DFT results

the study of doping limits (r2SCAN+rVV10, against HSE06's band edges) run on LaOI (P4/nmm) finished: E_pin(p-type) − E_VBM = -0.34 eV, depth of the n-type pinning level below the bottom of the conduction band = -0.39 eV
the study of doping limits (r2SCAN+rVV10, against HSE06's band edges) run on CsZnP (P6₃/mmc, #194) finished: E_pin(p-type) − E_VBM = -0.62 eV, depth of the n-type pinning level below the bottom of the conduction band = -0.86 eV
the study of doping limits (r2SCAN, against HSE06's band edges) run on calcium magnesium nitride (P-3m1, #164) finished: E_pin(p-type) − E_VBM = 0.17 eV, depth of the n-type pinning level below the bottom of the conduction band = 0.28 eV
the study of doping limits (r2SCAN, against HSE06's band edges) run on KZnP (P6₃/mmc, #194) finished: E_pin(p-type) − E_VBM = -0.90 eV, depth of the n-type pinning level below the bottom of the conduction band = -0.48 eV
the study of doping limits (r2SCAN, against HSE06's band edges) run on CsY₂CuS₄ (Cmcm, #63) finished: E_pin(p-type) − E_VBM = -0.38 eV, depth of the n-type pinning level below the bottom of the conduction band = 0.25 eV
the study of doping limits (r2SCAN, against HSE06's band edges) run on Ba₂MgH₆ (P-3m1, #164) finished: E_pin(p-type) − E_VBM = 2.14 eV, depth of the n-type pinning level below the bottom of the conduction band = 0.16 eV
the study of doping limits (r2SCAN, against HSE06's band edges) run on wurtzite BP (P63mc) finished: E_pin(p-type) − E_VBM = -1.26 eV, depth of the n-type pinning level below the bottom of the conduction band = -0.93 eV
the study of doping limits (r2SCAN+rVV10, against HSE06's band edges) run on rock-salt CaTe (Fm-3m) finished: E_pin(p-type) − E_VBM = -0.90 eV, depth of the n-type pinning level below the bottom of the conduction band = -1.19 eV